First-principles data

Mo2ZrHf3N6 [R3], lead-for-zirconium substitution, 1 of 4 replaced by GGA-PBEsol → density of states within about 0.4 eV of the Fermi energy 0.383 states/eV per atom
L12 AlFe3 [Pm-3m] by GGA-PBEsol → density of states within about 0.4 eV of the Fermi energy 0.734 states/eV per atom, spin polarization near the Fermi level -24.42 %, maximum site-projected spin moment 2.275 μB [measured: AlFe3 (D03, Fm-3m): ordered moment 1.46 μB (for Fe, Fe1 site)]
LaThRu6B4 [P6/mmm] by r²SCAN+SOC → density of states within about 0.4 eV of the Fermi energy 0.647 states/eV per atom, E_mix (ref. ThRu3B2 and LaRu3B2, both P6/mmm) -0.068 meV atom⁻¹
ordered W0.5Mo0.5Ru3 [P-6m2], neutral interstitial nitrogen, 24-atom supercell by rev-vdW-DF2 → density of states within about 0.4 eV of the Fermi energy 0.758 states/eV per atom
TiHfS2Se2 [P-3m1] by PBE+D3(BJ) → density of states within about 0.4 eV of the Fermi energy 0.248 states/eV per atom
rhenium ditelluride [Pa-3] by optB86b-vdW (remark: doubtful) → density of states within about 0.4 eV of the Fermi energy 1.007 states/eV per atom
Hf3Zr2N5 [C2/m] by vdW-DF-cx → density of states within about 0.4 eV of the Fermi energy 0.308 states/eV per atom
Nb3Ta3C2N4 [C2] by r²SCAN → density of states within about 0.4 eV of the Fermi energy 0.229 states/eV per atom
ordered Sn0.5Ge0.5 [I-4m2], with +1.5% equibiaxial strain applied parallel to (001) by GGA-PBEsol → density of states within about 0.4 eV of the Fermi energy 0.080 states/eV per atom
Al5Co2 [P63/mmc], silicon-for-aluminum substitution (next to 10 Al and 3 Co), 1 of 20 replaced by DFT-LDA (remark: doubtful: the average over energy may be far from the value at the Fermi level itself, and can even change the other way) → density of states within about 0.4 eV of the Fermi energy 0.285 states/eV per atom
CdSiCTe [P3m1], gallium-for-silicon substitution, 1 of 9 replaced by PBE+D3(BJ) → density of states within about 0.4 eV of the Fermi energy 0.231 states/eV per atom
V3W2NbC3 [R3] by r²SCAN → density of states within about 0.4 eV of the Fermi energy 0.463 states/eV per atom, E_mix (ref. NbVC and WVC, both P3m1) -11.44 meV atom⁻¹
MnS [Fm-3m], Cr substituting for Mn, 6.25% Cr by GGA-PBEsol (remark: not the ground state) → density of states within about 0.4 eV of the Fermi energy 0.606 states/eV per atom, spin polarization near the Fermi level -21.05 %, net spin magnetic moment per cell 65.89 μB, maximum site-projected spin moment 3.905 μB
NiFeP [P-62m], neutral antisite iron on the nickel sublattice, 27-atom supercell by r²SCAN → density of states within about 0.4 eV of the Fermi energy 0.591 states/eV per atom, spin polarization near the Fermi level -33.67 %, net spin magnetic moment per cell 16.87 μB, maximum site-projected spin moment 2.069 μB
NbHfS4 [P-3m1] by GGA-PBE → density of states within about 0.4 eV of the Fermi energy 0.341 states/eV per atom
Zr5CN4 [R-3m] by LAK → density of states within about 0.4 eV of the Fermi energy 0.285 states/eV per atom
beta-zirconium monosilicide [Cmcm], neutral zirconium vacancy, 28-atom supercell by GGA-PBE → density of states within about 0.4 eV of the Fermi energy 0.408 states/eV per atom
AuCoSi2 [Pmn21], copper-for-gold substitution, 12.5% Cu doping by GGA-PBE → density of states within about 0.4 eV of the Fermi energy 0.364 states/eV per atom
W3NbTe2S2Se4, atomically thin sheet by r²SCAN → density of states within about 0.4 eV of the Fermi energy 0.421 states/eV per atom, mixing enthalpy ΔH_mix with respect to NbW3S4Se4 and NbW3Te4Se4 in the same 2D structure 8.828 meV atom⁻¹
Si3CGe2 [Cm], boron-for-carbon substitution (site 2 of 2), 1 of 6 replaced by r²SCAN → density of states within about 0.4 eV of the Fermi energy 0.076 states/eV per atom
MoRe3O12 [P4/mmm] by GGA-PBE → density of states within about 0.4 eV of the Fermi energy 0.197 states/eV per atom
AlY2Si2 [Immm], indium-for-aluminum substitution, 25% In doping by SCAN → density of states within about 0.4 eV of the Fermi energy 0.387 states/eV per atom
Chevrel-phase SnMo6S8, neutral interstitial hydrogen, 30-atom supercell by vdW-DF-C09 (remark: doubtful) → density of states within about 0.4 eV of the Fermi energy 0.400 states/eV per atom
nickel chromate, atomically thin sheet by GGA-PBE → density of states within about 0.4 eV of the Fermi energy 0.389 states/eV per atom, spin polarization near the Fermi level 89.57 %, maximum site-projected spin moment 2.050 μB